First-principles data

DFT-LDA run on PtS2SnTe2 [P2/m, No. 10], under biaxial strain of -2.4% in the (001) plane finished: average volume per atom = 23 Å^3/atom
HSE12 run on Br5Cs2Li2Na [P1, No. 1], ε_[100] = +1.5%, uniaxial (remark: doubtful: the cell's symmetry or starting geometry may have kept it from a lower structure) finished: calculated E_gap = 5.7 eV
r2SCAN meta-GGA run on ordered Ba0.5Ca0.5Pb2 [Pnma, No. 62], under biaxial strain of +1.5% in the (010) plane finished: longest Ca–neighbour distance in the first coordination sphere = 3.863 Å, strain perpendicular to the (010) plane = -1.100 %
PBEsol+DMFT run on L12 Pd3V, ε_[001] = +4.5%, uniaxial finished: maximum PM-phase persistent d-shell moment = 1.804 μB, max. instantaneous d moment = 2.474 μB, mass enhancement m*/m = 2.736